{"formula": "HfRb2IBr5", "sg": "I4mm, #107", "case": "applied [110]–[001] shear of +1.5%", "xc": "r2SCAN0", "computed smallest valence-to-conduction band gap at the same k-point [eV]": 4.725}
{"formula": "Ga3Au6Nb2Ta", "sg": "Cmmm, #65", "xc": "DFT (LDA)", "cell volume per atom [Å^3/atom]": 16.3}
{"formula": "MgSbO3", "sg": "R-3, #148", "xc": "DFT-PBEsol", "remark": "doubtful: two programs disagree under PBEsol", "εs": 27.9}
{"formula": "MnLiCsTe2", "sg": "I-4m2, #119", "case": "biaxial ε∥ = +1.6%, (001) plane", "xc": "HSEsol", "remark": "not the ground state", "cell volume per atom [Å^3/atom]": 32.4}
{"formula": "MgHg3Te4", "sg": "P3m1", "xc": "DFT-PBEsol", "remark": "without LO-TO splitting", "highest-frequency Γ mode without LO–TO splitting [cm-1]": 248}
{"formula": "Lu2AsBi", "sg": "R-3m, #166", "case": "biaxial ε∥ = +2.4%, (0001) plane", "xc": "CHGNet 0.3.0 (machine-learned potential)", "cell volume per atom [Å^3/atom]": 26.7}
{"formula": "NaAlAsH", "sg": "P63mc", "case": "at 12 GPa", "xc": "PBE0", "lowest optical phonon frequency at Γ (imaginary shown as negative) [cm-1]": 92.10}
{"formula": "CuSc3O6", "sg": "P-1, #2", "case": "+3% (010) biaxial strain, out-of-plane dimension fixed", "xc": "DFT-r2SCAN", "remark": "doubtful", "mean clamped-ion dielectric constant": 6.109, "long-wavelength refractive index n∞ averaged over polarisation directions": 2.472}
{"formula": "TiTaNbAl5", "sg": "P4/mmm", "xc": "DFT-PBEsol", "average DOS within approximately ±0.2 eV of the Fermi level [states/eV per atom]": 0.348, "Voigt–Reuss–Hill shear modulus [GPa]": 77.55, "VRH Young's modulus [GPa]": 194.5, "elastic stiffness coefficient c11 [GPa]": 195.9, "elastic stiffness coefficient c12 [GPa]": 139.9, "elastic stiffness coefficient c13 [GPa]": 71.16}
{"formula": "Zn3Cd3S4Se2", "sg": "P3m1, #156", "xc": "N12-SX", "cell volume per atom [Å^3/atom]": 23.6}
{"formula": "Ta2Nb3CN4", "sg": "P3m1", "xc": "DFT-r2SCAN", "cell volume per atom [Å^3/atom]": 10.9}
{"formula": "Mg3BN3", "sg": "P4/mmm, #123", "case": "applied [110]–[001] shear of +2.4%", "xc": "DFT (LDA)", "computed smallest valence-to-conduction band gap at the same k-point [eV]": 0.529}
{"formula": "K6B2SbAsP2", "sg": "P1, #1", "xc": "DFT-PBEsol", "computed band gap Eg [eV]": 1.51}
{"formula": "ZnBaOTe", "sg": "P3m1, #156", "xc": "DFT (LDA)", "hole effective mass (harmonic mean over directions) [m_0]": 0.270}
{"formula": "SnIn2S", "sg": "I-42d, #122", "case": "+1.5% uniaxial strain parallel to [110]", "xc": "DFT-r2SCAN", "a-axis length [Å]": 6.281, "c-axis length [Å]": 12.68, "crystal density [g/cc]": 5.053, "avg. NN distance rNN [Å]": 2.696, "shortest bond length from S to its first coordination sphere [Å]": 2.666, "longest S–neighbour distance in the first coordination sphere [Å]": 2.675}
{"formula": "VNb4TaC3", "sg": "P3m1, #156", "xc": "DFT-HSE06", "computed band gap Eg [eV]": 0.00}
{"formula": "In5LiCa", "sg": "P4/mmm, #123", "xc": "DFT-PBEsol", "K0 [GPa]": 40}
{"formula": "NiIrSi2", "sg": "Pmm2, #25", "xc": "DFT-HSE06", "remark": "without LO-TO splitting", "highest-frequency Γ mode without LO–TO splitting [cm-1]": 409}
{"formula": "TiZnCu2S2Se2", "sg": "Fmm2, #42", "xc": "r2SCAN+SOC", "enthalpy of formation [eV per atom]": -0.82}
{"formula": "W2Ta", "sg": "Cmcm, #63", "case": "at the lattice parameters of TaNb2", "xc": "DFT-r2SCAN", "remark": "without LO-TO splitting", "highest-frequency Γ mode without LO–TO splitting [cm-1]": 177}
{"formula": "ZrMg2O4", "sg": "Pbam, #55", "xc": "rigid-ion Morse (force field)", "K0 [GPa]": 143}
{"formula": "Al6RuIrTi", "sg": "P4mm, #99", "xc": "SCAN", "remark": "doubtful: it includes the strain energy of another functional's geometry", "enthalpy of formation [eV per atom]": -0.52}
{"formula": "Ba2MgS2Br2", "sg": "I4/mmm", "xc": "r2SCANh", "computed smallest valence-to-conduction band gap at the same k-point [eV]": 3.931}
{"formula": "TiMoHf2N2", "sg": "Amm2, #38", "xc": "DFT-PBEsol", "enthalpy of formation [eV per atom]": -1.17}
{"formula": "Mg4Hg2Se2TeS3", "sg": "C2", "xc": "DFT-PBEsol", "Debye temperature from elastic constants [K]": 201.3, "hole effective mass (harmonic mean over directions) [m_0]": 0.388}
{"formula": "Bi2In4Ba", "sg": "C2/m, #12", "xc": "N12", "average DOS within approximately ±0.2 eV of the Fermi level [states/eV per atom]": 0.519}
{"formula": "Mo2SrSi2C", "sg": "P4/mmm, #123", "case": "applied [100]–[001] shear of +1.2%", "xc": "DFT-PBEsol", "average DOS within approximately ±0.2 eV of the Fermi level [states/eV per atom]": 0.474, "E_strain [meV/atom]": 0.646, "shear stress [GPa]": 1.068}
{"formula": "NbLaBa2O6", "sg": "C2/m, #12", "xc": "HSE06+BSE", "remark": "doubtful", "lowest direct exciton binding energy [eV]": 0.644, "refractive index n at 589 nm with electron-hole interaction": 2.234}
{"formula": "Zr2TiHfN", "sg": "Pmmm, #47", "xc": "r2SCAN+SOC", "average DOS within approximately ±0.4 eV of the Fermi level [states/eV per atom]": 0.862, "energy of mixing ΔE_mix (reference states: Hf2Zr2N and Ti2Zr2N, both in space group P4/mmm) [meV/atom]": -2.495}
{"formula": "hexagonal ZrO", "sg": "P-62m", "case": "+3.6% shear strain between [0001] and [1-100]", "xc": "DFT-PBEsol", "lowest optical phonon frequency at Γ (imaginary shown as negative) [cm-1]": 188.2}
{"formula": "PbZr4Ge", "sg": "Imma, #74", "xc": "DFT-r2SCAN", "average DOS within approximately ±0.4 eV of the Fermi level [states/eV per atom]": 0.726}
{"formula": "Al3B2Sb5", "sg": "Imm2, #44", "xc": "DFT-PBEsol", "lowest optical phonon frequency at Γ (imaginary shown as negative) [cm-1]": 42.52, "average lattice thermal conductivity at 300 K [W/mK]": 19.75, "average lattice thermal conductivity of the isotopically pure crystal at 300 K [W/mK]": 20.33}